Computed values

rock-salt PbS, Au on the Pb site (Au_Pb), substitution level 1/16
functional: rMS-RPBEl
remark: doubtful: it includes the strain energy of another functional's geometry
substitution energy: 1.71 eV